DFT results

Calculations on rock-salt BaTe (space group Fm-3m, #225) with AFQMC on the volume (against r²SCAN) yield an auxiliary-field quantum Monte Carlo correction to the volume of -2.1 %. Calculations on LuSc3(BO3)4 (space group R32) with DFT (r2SCAN) yield an atomic volume of 11 Å^3/atom.